compound & symmetry & system & theory & result \\
\hline
Ge$_{11}$C & P3m1 & - & r²SCAN+SOC & enthalpy of formation 0.25 eV per atom \\
CdIn2GeSb2As2 & Fmm2 & - & PET-OMat-S+D3(BJ) (machine-learned potential) & enthalpy of formation -0.01 eV per atom \\
Lu$_3$NbN$_4$ & Cmmm & - & HSE06 & calculated bandgap energy 0.00 eV \\
SeS & P1 & - & MVS & calculated direct gap E$_g$,dir 2.662 eV \\
Sc$_2$BiAs & R$\bar{3}$m & - & r²SCAN & density of states within about 0.2 eV of the Fermi energy 0.187 states/eV per atom; mean magnitude of the group velocity on the Fermi surface 6.099 10⁵ m/s \\
MgCdO2 & R3m & at 2 GPa & MACE-MPA-0 (machine-learned potential) & V/N 14.2 Å³ per atom \\
TiFeMo & Imma & - & PET-OMat-S (machine-learned potential) & B$_0$ 182 GPa \\
Lu$_3$GaSiGe$_3$O$_{14}$ & C2/m & - & r²SCAN & hole effective mass m$_h$* harmonically averaged over directions 1.756 m0; Γ-point frequency of the computational cell's topmost phonon branch 845.0 1/cm \\
HfZrZn$_2$ & P4mm & - & PBEsol & V/N 17.8 Å³ per atom \\
GaAl$_2$BAs$_4$ & R3m & - & r²SCAN+SOC & V/N 20.6 Å³ per atom \\
FeNi$_5$ & P$\bar{6}$m2 & - & revTPSS & density of states within about 0.2 eV of the Fermi energy 1.334 states/eV per atom; spin polarisation near the Fermi level -75.31 %; highest spin magnetic moment among all atomic sites 2.545 Bohr magnetons \\
GeSn9 & R3m & +3% biaxial strain in the (0001) plane & HSE06 & density of states within about 0.2 eV of the Fermi energy 0.055 states/eV per atom; strain energy 18.27 meV per atom; direction-averaged in-plane stress σ$_{ip}$ (positive for tension) 2.716 GPa \\